{"compound": "bixbyite indium oxide", "space_group": "Ia-3", "system": "substitutional gallium impurity at the indium site complexed with a native oxygen interstitial, charge +1, spin 1/2, on the In site with 6 O at a mean 2.19 Å, about C1 symmetry, nucleus: In with 6 O at 2.13 to 2.24 Å, 4.7 Å from the atom with the most spin", "method": "r2SCAN on HSE06 geometries", "remark": "the isotropic part lacks core polarization", "¹¹⁵In isotropic hyperfine constant [MHz]": -15.9, "¹¹⁵In dipolar hyperfine coupling T (A∥ = A_iso + 2T) [MHz]": 1.53}
{"compound": "InP (indium phosphide)", "system": "substitutional magnesium impurity at the indium site complexed with a phosphorus-on-indium antisite, charge 0, spin 1/2, about C1 symmetry, nucleus: In with 4 P at 2.54 to 2.61 Å, 6.46 Å from the atom with the most spin", "method": "HSE06", "remark": "the isotropic part lacks core polarization", "¹¹⁵In isotropic hyperfine constant [MHz]": 135, "¹¹⁵In dipolar hyperfine coupling T (A∥ = A_iso + 2T) [MHz]": 6.80}
{"compound": "InGaZnO4 (IGZO)", "space_group": "P2/m", "system": "substitutional rhodium impurity at the gallium site, Ga and Zn ordered in rows, charge -1, spin 1/2, about Cs symmetry, nucleus: In with 6 O at 2.15 to 2.23 Å, 3.63 Å from the atom with the most spin, mean of 2 alike", "method": "HSE06", "remark": "the isotropic part lacks core polarization", "¹¹⁵In isotropic hyperfine constant [MHz]": -4.92, "¹¹⁵In dipolar hyperfine coupling T (A∥ = A_iso + 2T) [MHz]": 0.29}